ordered CdS₀.₅Se₀.₂₅Te₀.₂₅ [Pmmm, #47]; DFT (r2SCAN); volume 23.1 Å³/atom
H₂InFeS₄ [Pm, #6]; DFT (PBEsol); density of states within about 0.4 eV of the Fermi level 0.362 states/eV per atom